Simulation summary

With DFT-r2SCAN, we obtain for tetragonal CTa2 (space group No. 140) (on the lattice of Mn2C) a theoretical bandgap of 0.00 eV. In experiments on unstrained CTa2 (hexagonal L'3 type, P63/mmc), the band gap is 0 eV (a metal, no gap).